Calculations on the P21/c monoclinic phase of HfO2 with Sr dopants at 3.12% of cation sites and charge-neutralizing O vacancies at 1.56% of sites (in-plane cell vectors of the polar phase's (111) plane scaled by +1% biaxial strain, own orientation of lowest energy, one special quasi-random Hf31SrO63 cell) with r²SCAN+rVV10 yield a Q_Bader(Sr), mean of 1.58 e, a Q_Bader(Hf), mean of 2.71 e and a Q_Bader(O), mean of -1.36 e. With r²SCAN+rVV10, we obtain for bis(cyclopentadienyl)dimethylhafnium adsorbed on a full inhibitor layer of pyridine (bound by pyridine → C5H4N* + ½ H2; 4.7 per nm²), less one molecule per cell, on bare W(110) surface (1.48 nm² periodic slab model) a min. d(H···H) between adsorbate and inhibitor of 2.22 angstrom, a Hf height of the precursor above the pristine layer's top heavy atom of 2.4 angstrom and a Bader net charge of the adsorbate of -0.03 e. Calculations on BH2OC(CF3)(CHC(CF3)(O))* → BHOC(CF3)(CHC(CF3)(O))* + H* on Ir(211) with harmonic transition-state theory on RPBE//rev-vdW-DF2 (remark: the barrier may be far too high, as the path may not begin at the reactant's lowest pose) yield a log10 of the site-normalized backward rate constant in s⁻¹ at unit coverages, 300 °C of 0.5 and a log10 of the reactive sticking probability at 300 °C of -3.7. With PW6B95-D3(BJ)//ωB97X-D3(BJ), we obtain for the product complex of the gas-phase reaction Ru(EtCp)(dmpd) + Si(NH2)4 → Ru(NHSi(NH2)3)(EtCp) + Hdmpd (singlet; second reactant: a molecular model of an amino group; surface modeled: silicon nitride; Hdmpd: 2,4-dimethyl-1,3-pentadiene, dmpd: 2,4-dimethylpentadienyl) (remark: not checked against measurements) a ΔH(298 K) relative to separated reactants of 65.0 kJ mol⁻¹. With rev-vdW-DF2, we obtain for CH3-covered Al/Sc-terminated Al3Sc(111) (periodic surface cell of 1.16 square nanometres) (remark: at best metastable in rev-vdW-DF2; a forced packing, past saturation) a work function at an adsorbate density of 11.2 nm⁻² of 3.60 eV and an average Bader charge per adsorbate at a coverage of 11.2 nm⁻² of -0.73 e. With scalar-relativistic MP2, we obtain for a neutral Y atom interacting with a neutral Ta atom in vacuum (lowest-energy state found, classical scattering from the repulsive branch, as a function of c.m. collision energy) (remark: not checked against measurements; far from CCSD(T), as second order isn't enough) a cross section for momentum transfer at an energy of 100 eV of 4.90 Å², a cross section for momentum transfer at an energy of 300 eV of 3.21 Å², a cross section for momentum transfer at an energy of 1000 eV of 1.84 Å² and a cross section for momentum transfer at an energy of 3000 eV of 1.03 Å². With ωB97M-V//ωB97X-D3(BJ), we obtain for the gas-phase dissociative electron attachment e⁻ + PhPO3H2 → Ph + PO(OH)2⁻ (parent molecule: phenylphosphonic acid) (remark: not checked against measurements) a thermochemical reaction threshold ΔE(0 K) of 1.94 eV. Calculations on HfF2⁻ formation by electron attachment to gas-phase HfF2Cl with loss of a neutral chlorine atom with CCSD(T)//ωB97X-D3(BJ) (remark: not checked against measurements) yield a thermochemical reaction threshold ΔE(0 K) of 4.14 eV. Calculations on a V_O-F_O pair in rutile GeO2 (global-minimum configuration found for each charge state) with DD-r²SCAN (remark: not checked against measurements) yield a relaxation volume of the defect with charge +1, electron chemical potential at the VBM of 3.2 Å^3, a charge-state +1 relaxation volume, Fermi level pinned to the conduction band edge of 11.5 Å^3, a linear strain dependence of the formation energy under in-plane biaxial tension on (001), defect charge +1, Fermi level pinned at the valence band edge of -203 meV/% and a first derivative of the defect formation energy with respect to tensile strain, [100] uniaxial stress, q = +1, Fermi level pinned at the top of the valence band of -53 meV/%. With ωB97M-V//ωB97X-D3(BJ), we obtain for the gas-phase dissociative electron attachment e⁻ + Ni(CO)3(NCMe) → Ni(CO)3⁻ + MeCN (NCMe: acetonitrile) (remark: not checked against measurements; the double hybrid and the other functionals disagree) a thermochemical reaction threshold ΔE(0 K) of -0.38 eV. Calculations on the reaction NH3(g) → NH2* + H* (dissociative adsorption; NH2 goes to the Ga atom and H to the N atom) at two bonded surface atoms (bare Ga and bare N) on clean GaN(10-10), with one In atom in the nearest like top site that isn't bonded to the site (1.32 nm² cell) with transition-state theory on r²SCAN+rVV10 (remark: this method missed its lab check on barriers; the adsorbed state is at another site) yield a log10 of the rate constant in s⁻¹ from the adsorbed state at 700 °C of 9.0, a log10 of the rate constant in s⁻¹ from the adsorbed state at 900 °C of 9.8 and a log10 of the rate constant in s⁻¹ from the adsorbed state at 1100 °C of 10.3. Calculations on the reaction Si2H6(g) → Si2H5* + H* (dissociative adsorption) at two neighbouring atoms of a step's edge (bare Si and bare Si) on otherwise H-covered Si(001)-2×1 with unrebonded SB steps (4.73 nm² cell) with HSE06-D3(BJ)//r²SCAN+rVV10 (remark: r2SCAN+rVV10 missed its lab check on barriers; a spin crossing wasn't calculated; its electronic state is in doubt) yield an activation barrier from the adsorbed state of 0.18 eV, an energy of the transition state above the separated reactants of -0.43 eV, an Ea,rev of 2.27 eV and an energetic span of the reaction path (largest rise from any state to a later one) of 0.18 eV. Calculations on off-center O on Rh's site in Rh2Si (Pnma) (the 4c Rh site whose nearest neighbor is Si at 2.39 Å) with r²SCAN + defect scattering theory (remark: not checked against measurements) yield a direction-averaged residual resistivity per atomic percent in the dilute limit of 45.6 μΩ cm per at.%, a specific residual resistivity along the a axis (dilute limit) of 51.6 μΩ cm per at.%, a residual resistivity increase per at.% of defects along [010], dilute limit of 49.0 μΩ cm per at.% and a c-axis residual resistivity per atomic percent in the dilute limit of 36.3 μΩ cm per at.%. Calculations on gaseous SnH2(CO) (name: carbonyldihydridotin) with ωB97M-V//ωB97X-D3(BJ) yield a C(2p) character of the attached electron's orbital at the anion's equilibrium geometry of 37 %, a Sn(5p) character of the attached electron's orbital at the anion's equilibrium geometry of 31 %, an O(2p) character of the attached electron's orbital at the anion's equilibrium geometry of 19 %, a C(2s) character of the attached electron's orbital at the anion's equilibrium geometry of 4 %, an excess-electron orbital weight outside the occupied free-atom shells (relaxed anion) of 8 % and a root-mean-square (RMS) radius of the orbital occupied by the extra electron in the geometry-optimized anion of 2.2 angstrom. Calculations on tmm adsorbed on Mo/N-terminated β-Mo2N(001) (tmm: trimethylenemethane) with rev-vdW-DF2 (remark: the program warned about an electronic state) yield a minimum bond length from adsorbed-species carbon to surface molybdenum of 2.24 angstrom and a longest C-C bond length in the adsorbate of 1.47 angstrom. Calculations on a surface Al atom (bonded to 4 O, and to C of the adsorbate; 0.9 Å below the adsorbate-free surface's top heavy atom) beside reacted AlMe3 (split into C2H6Al (on Al and O) and CH3 (on Al)) on Al2O3 (amorphous, bare surface) (surface concentration Γ = 0.90 nm⁻²) with r²SCAN ΔSCF on r²SCAN+rVV10 geometries (remark: its lab check passed, but had no case like this; one small patch, and a learned potential made the glass; other products may be lower) yield an Al 2p3/2 chemical shift referenced to the substrate's own Al 2p3/2 line of -0.40 eV, an initial-state component of the Al 2p3/2 binding energy shift with respect to the substrate line of -0.38 eV and a final-state (screening) contribution to the Al 2p3/2 binding energy shift from the substrate line of -0.02 eV. Calculations on a substitutional nitrogen impurity (N_O) in amorphous In-Ga-Zn-O of composition In:Ga:Zn = 10:1:1 (charge -1, as a nitride ion, with N bonded to Ga at 1.88 Å, Ga at 1.89 Å, Zn at 1.91 Å, Ga at 2.06 Å) with r2SCAN (remark: a learned potential made the glass) yield a harmonic wavenumber of the highest localised defect vibration (host immobilised) of 745 cm^-1 and a Bader effective charge of that N of -1.60 e. Calculations on a Ga atom (bonded to 4 O; to 5 O without the defect; 3.63 Å from the defect) at interstitial H (charge +1; as a hydroxyl; nearest metals Ga at 2.5 Å, Ga at 2.6 Å, In at 2.7 Å, Ga at 2.7 Å and In at 2.9 Å) in amorphous ternary oxide containing indium and gallium in a mole ratio of 1 to 2 with r2SCAN (remark: such values missed their lab check; a learned potential made the glass; includes a lasting rearrangement of the glass) yield a ⁷¹Ga quadrupole coupling constant (C_Q) of -9.7 MHz and an EFG asymmetry parameter η of 0.25. Calculations on GaN (P63mc) (wurtzite structure, in tension along [0001], other stresses relaxed) with r2SCAN yield a lateral strain normal to both the tensile axis and [2-1-10] at 1% elongation of -0.2 %, a lateral strain normal to both the tensile axis and [2-1-10] at 2.5% elongation of -0.4 %, a lateral strain normal to both the tensile axis and [2-1-10] at 5% elongation of -0.8 %, a lateral strain normal to both the tensile axis and [2-1-10] at 7.5% elongation of -1.1 %, a lateral strain normal to both the tensile axis and [2-1-10] at 10% elongation of -1.2 % and a lateral strain normal to both the tensile axis and [2-1-10] at 12.5% elongation of -1.3 %. With ωB97M-V/SMD//B3LYP-D4 with 12 explicit outer waters and a learned potential's vibrations, we obtain for the aqueous conversion of [Hf(OH)(H2O)7]³⁺ (square antiprismatic, singlet) to [Hf(OH)(H2O)6]³⁺ (pentagonal bipyramidal, singlet) (equation balanced using liquid H2O) (remark: not checked against measurements; unsure by about 10 kJ/mol) a standard ΔG at 25 °C of 15.0 kJ mol⁻¹. Calculations on vapor-phase SbO2(OH) splitting into neutral SbO2 and OH fragments with PBE0-D3(BJ)//ωB97X-D3(BJ) (remark: not checked against measurements) yield a BDE at 0 K of 2.67 eV. With optB88-vdW//rev-vdW-DF2, we obtain for the reaction Ti(N(CH3)2)3Cp(g) + 3 Al(C2H5)3(g) → Al3Ti(s) + 3 CH3NCH2(g) + 23/2 C2H4(g) + 7/2 H2(g) (remark: this method missed its lab check, putting depositions too far uphill) a reaction energy without zero-point or thermal corrections of 12.52 eV, a free energy of reaction, ΔGr, at 200 °C and a partial pressure of 1 bar for each gas of 1.84 eV, a free energy of reaction, ΔGr, at 300 °C and a partial pressure of 1 bar for each gas of -0.08 eV and a free energy of reaction, ΔGr, at 400 °C and a partial pressure of 1 bar for each gas of -1.98 eV. Calculations on the gas-phase dissociative electron attachment e⁻ + ZrEtCl3 → ZrEtCl2⁻ (rearranged) + Cl with CCSD(T)//ωB97X-D3(BJ) (remark: not checked against measurements; a ground state's spin is unsure) yield a thermochemical reaction threshold ΔE(0 K) of 3.99 eV. With PBEsol, we obtain for a 6-atom Mo cluster on the β-Si3N4(10-10) surface terminated by 4.5 NH2 and 4.5 NH per nm² (most stable configuration found, no reaction with the surface) (remark: the same calculation in r2SCAN+rVV10 missed its lab check; may include a change of the surface itself; a lower flat form between the capping groups may have been missed; rests on an intact structure that is metastable against reacting with the surface; a cluster changed between flat and heaped in this method) an energy gain per atom on clustering of isolated adatoms (positive if clustering is favourable) of 3.86 eV, a detachment energy of one atom to an isolated adatom of 5.33 eV, an E_4 + E_2 − EN (adsorbed clusters, N the total number of atoms) of 4.87 eV and an E_3 + E_3 − EN (adsorbed clusters, N the total number of atoms) of 6.29 eV. With r²SCAN+rVV10 + harmonic transition-state theory on rescaled rev-vdW-DF2 geometries and vibrations, we obtain for outward diffusion of H at the Si-terminated tetragonal MoSi2(112) surface (the most weakly bound atom of an adsorbed layer of 9.7 H atoms/nm² (8 per cell), with the others left on the surface, from its most stable site 2.15 to 4.3 Å deep to that up to 2.15 Å deep, no tunneling) (remark: not checked against measurements; a lower minimum on the inner side makes the barrier from there higher) a decimal logarithm of the rate constant k in reciprocal seconds at 200 °C of 11.3, a decimal logarithm of the rate constant k in reciprocal seconds at 300 °C of 11.7 and a decimal logarithm of the rate constant k in reciprocal seconds at 400 °C of 11.9. With ωB97M-V//ωB97X-D3(BJ), we obtain for SiH2Cl2 + AlI3 → SiH2ClI + AlClI2 (gas-phase ligand exchange) a quantum tunnelling correction factor at 100 °C from the Eckart model for the highest transition state of 1, a quantum tunnelling correction factor at 200 °C from the Eckart model for the highest transition state of 1, a quantum tunnelling correction factor at 300 °C from the Eckart model for the highest transition state of 1 and a quantum tunnelling correction factor at 400 °C from the Eckart model for the highest transition state of 1. Calculations on a Cl atom (in Cl2OP; bonded to P) of reacted POCl3 (split into Cl2OP (on Cu) and Cl (on Cu)) on pristine Cu(111) (surface concentration Γ = 1.14 nm⁻²) with RPBE ΔSCF on r²SCAN+rVV10 geometries (remark: not checked against measurements; other products may be lower) yield a ΔBE(Cl 2p3/2) vs. Cl bonded to P in POCl3(g) (adsorbate-free surface work function Φ added) of -3.45 eV. Calculations on one impact of a neutral 5 eV F atom on rearranged form of amorphous SiO2 with F (incident along the normal, aimed at a point 0.1 Å from the highest Si atom, on a line that passes 0.89 Å from F 0.8 Å above the top and 0.10 Å from Si 0.4 Å below the top, slab at 0 K, at the moment of the greatest force on the projectile) with r2SCAN (remark: not checked against measurements; one trajectory, not a mean; a learned potential made the glass) yield a potential energy relative to the slab at rest and the projectile at infinity of 1.69 eV. Calculations on the aqueous conversion of [NbOCl2(OH)(H2O)2] (distorted octahedral, singlet) to [NbOCl2(OH)(H2O)] (square pyramidal, singlet) (balanced by liquid water) with ωB97M-V/SMD//B3LYP-D4 with no outer waters (remark: not checked against measurements) yield a standard ΔG at 25 °C of 19.9 kJ mol⁻¹. Calculations on the point defect P_O in monoclinic HfO2 (4-fold Hf-coordinated O site, mean distance 2.20 Å, total magnetic moment 0 μB for q = +3 and 1 μB for q = +2, metastable configuration for q = +2) with HSE06 (remark: it has rearranged away from the named sites; one charge is never the lowest (negative U)) yield a ΔQ in the one-dimensional configuration coordinate diagram (+3/+2) of 3.38 amu^½ Å and a maximum atomic displacement between charge states +3 and +2 of 0.23 angstrom. Calculations on CH adsorbed on the Rh(111) surface precovered with 4.0 × 10^14 C atoms/cm² (periodic surface cell of 1.01 square nanometres) with r²SCAN+rVV10//rev-vdW-DF2 (remark: the same calculation in rev-vdW-DF2 missed its lab check on clean surfaces; the slab's lower magnetic state isn't used) yield a formation energy w.r.t. CH4(g) + H2(g) of 0.94 eV and a ΔΔE_ads vs. clean surface (positive = weaker binding) of 0.34 eV. With ωB97M-V//r²SCAN+rVV10, we obtain for the reaction O-H* + Si2Cl6 → O-Si(SiCl3)Cl2* + HCl (first ligand exchange; SiCl3 = trichlorosilyl) on a-InGaZnO4 surface, OH coverage 6.9 nm⁻² (1.16 nm² simulation cell) (remark: not checked against measurements; a more strongly bound state lies off this path; one patch of a glass that a learned potential made) an E_ads before reaction (negative = bound) of -1.39 eV.